Simulation summary

PBE0@PBE predicts that a sheet of HfZrS4 (+6% biaxial strain in its plane) has an E_vac − E_CBM of 4.08 eV.

DFT (r2SCAN) predicts that a two-dimensional crystal of AlIn₄GaTe₃Se₃ (+1.5% in-plane biaxial strain) (remark: doubtful) has an E_vac − E_CBM of 4.00 eV.

DFT (PBEsol) predicts that a sheet of HfS3 has an E_vac − E_CBM of 4.91 eV.

DFT (r2SCAN) predicts that a two-dimensional crystal of ordered Ga₀.₅Al₀.₅Te (-1.6% in-plane biaxial strain) (remark: doubtful) has an E_vac − E_CBM of 3.56 eV.

WC gives a two-dimensional crystal of GeSb₂Te₄ (GST-124) (remark: doubtful) an E_vac − E_CBM of 4.37 eV.

r2SCAN+rVV10 predicts that a two-dimensional crystal of ordered PtS₀.₅Se₁.₅ (remark: doubtful) has an E_vac − E_CBM of 4.30 eV.

hybrid DFT (HSE06) predicts that a two-dimensional crystal of VOBr (vanadium(III) oxide bromide) (+0.75% in-plane biaxial strain) (remark: doubtful: this k-mesh is coarse for a metal) has an E_vac − E_CBM of 4.49 eV.

PBE0@PBE gives a two-dimensional crystal of SnS₂ (stannic sulfide) (+0.75% in-plane biaxial strain) an E_vac − E_CBM of 4.52 eV.

HSE06@PBE predicts that a sheet of As2Te3 (+4.8% biaxial strain in its plane) has an E_vac − E_CBM of 4.64 eV.

DFT (PBE) predicts that a two-dimensional crystal of CdCl₂ (cadmium dichloride) has an E_vac − E_CBM of 4.16 eV.

MS2 gives a sheet of InGaS2 (remark: doubtful) an E_vac − E_CBM of 4.29 eV.

hybrid DFT (HSE06) gives a sheet of TiZr2S4Se2 an E_vac − E_CBM of 5.14 eV.

revPBE+D3 predicts that a two-dimensional crystal of CaCdCl₄ (calcium cadmium chloride) (uniaxial strain ε_yy = +1.5%, y in-plane and ⊥ shortest lattice vector) has an E_vac − E_CBM of 3.99 eV.

DFT (PBEsol) predicts that a sheet of SnBiSbTe4 (+1% uniaxial strain in its plane, at right angles to a shortest lattice vector) has an E_vac − E_CBM of 4.44 eV.

DFT (r2SCAN) predicts that a sheet of InS has an E_vac − E_CBM of 4.30 eV.

hybrid DFT (HSE06) predicts that a two-dimensional crystal of Bi₂PCl₂I has an E_vac − E_CBM of 3.66 eV.